At the MACE-MPA-0 (machine-learned potential) level, an O substitutional on S (3-fold site) in monoclinic Zn$_{2}$SrK$_{2}$S$_{4}$ (C2/m) (on 1 of 24 sublattice sites) shows a substitution energy of -0.84 eV.
According to DFT (PBEsol), an Ag substitutional on Pd in monoclinic Pd$_{2}$Pt$_{5}$Mg (C2/m) (on 1 of 8 sublattice sites) has a substitution energy of 0.24 eV.
At the r2SCAN meta-GGA level, a B substitutional on C in rhombohedral W$_{2}$HfC$_{2}$ (R$\bar{3}$m) (on 1 of 14 sublattice sites) shows a substitution energy of 0.22 eV.
According to SevenNet-0 (machine-learned potential), Pd substituting for Ni (site 2 of 3) in Fe3Ni5 (Cmmm) (1 in 20) has a substitution energy of 0.33 eV.
At the PET-MAD-S 1.6 (machine-learned potential) level, an I substitutional on Cl in cubic PtFr$_{2}$Cl$_{6}$ (Fm$\bar{3}$m) (on 1 of 24 sublattice sites) shows a substitution energy of 0.73 eV.
At the TM level, Cd substituting for In (site 1 of 2) in In3Te4 (R-3m) (1 in 12) (remark: doubtful: it includes the strain energy of another functional's geometry) shows a substitution energy of 0.06 eV.
According to SevenNet-0 (machine-learned potential), a Rh substitutional on Ir (next to 4 Ir and 8 Nb) in tetragonal ZnIr$_{4}$Nb$_{3}$ (P4/mmm) (on 1 of 16 sublattice sites) has a substitution energy of 0.20 eV.
At the r2SCAN meta-GGA level, a Pb substitutional on Ta in A15 AuTa$_{3}$ (on 1 of 24 sublattice sites) shows a substitution energy of 1.38 eV.
At the AM05 level, Pd substituting for Au in Hf4Pt3Au (Pm) (1 in 4) (remark: doubtful: it includes the strain energy of another functional's geometry) shows a substitution energy of -0.41 eV.
According to PET-OMat-S (machine-learned potential), Bi substituting for Se (site 3 of 3) in NbMoSe3Te (P-3m1) (1 in 18) (remark: doubtful: it includes the strain energy of another functional's geometry) has a substitution energy of 1.52 eV.
According to DFT (PBEsol), a Zn substitutional on Co in tetragonal Co$_{2}$VNb (P4/mmm) (on 1 of 16 sublattice sites) has a substitution energy of 0.69 eV.
According to BEEF-vdW, Hf substituting for Ta in Ta (Im-3m) (1 in 32) has a substitution energy of 0.40 eV.
At the r2SCAN+SOC level, Sn substituting for Ga (5-fold site) in La2ZnGa3Al4 (P-4m2) (1 in 12) (remark: doubtful: it includes the strain energy of another functional's geometry) shows a substitution energy of 0.77 eV.
At the mBEEF level, a La substitutional on Nb in ferroelectric lithium metaniobate (R3c) (on 1 of 8 sublattice sites) (remark: doubtful: it includes the strain energy of another functional's geometry) shows a substitution energy of 3.86 eV.
According to DFT (PBEsol), a P substitutional on As in orthorhombic Zr$_{2}$ScAs (Cmcm) (on 1 of 6 sublattice sites) has a substitution energy of -0.45 eV.
According to r2SCAN meta-GGA, Cd substituting for Co in Co (Fm-3m) (1 in 27) has a substitution energy of 1.57 eV.
According to r2SCAN+SOC, Pb substituting for Sn in LaAg2Sn (P63/mmc) (1 in 8) (remark: doubtful: it includes the strain energy of another functional's geometry) has a substitution energy of 0.28 eV.
At the DFT (PBEsol) level, Pd substituting for Pt (next to 8 Fe and 4 Pt) in Fe5Pt3 (Cmmm) (1 in 12) shows a substitution energy of 0.29 eV.
At the r2SCAN+rVV10+SOC level, Se substituting for As (site 5 of 6) in Ga4PAs3 (Pm) (1 in 12) (remark: doubtful: it includes the strain energy of another functional's geometry) shows a substitution energy of 0.69 eV.
At the HSE06 hybrid DFT level, Sn substituting for In in InAlBP3 (Pmn21) (1 in 4) (remark: doubtful: it includes the strain energy of another functional's geometry) shows a substitution energy of 1.25 eV.
According to PET-MAD-S 1.6 (machine-learned potential), a Zr substitutional on Nb (site 1 of 3) in tetragonal Nb$_{7}$Ti (I4/mmm) (on 1 of 28 sublattice sites) has a substitution energy of 0.37 eV.
According to r2SCAN meta-GGA, a Zn substitutional on Ge in triclinic Pt$_{3}$La$_{3}$Ge (P$\bar{1}$) (on 1 of 4 sublattice sites) has a substitution energy of 0.39 eV.
According to mBEEF, S substituting for Po in FrHPo (Amm2) (1 in 12) (remark: doubtful: it includes the strain energy of another functional's geometry) has a substitution energy of 0.21 eV.
At the r2SCAN+rVV10 level, a Cu substitutional on Pt (4-fold site) in orthorhombic Pt$_{3}$MnSr$_{2}$Si$_{4}$ (C222) (on 1 of 9 sublattice sites) shows a substitution energy of 1.62 eV.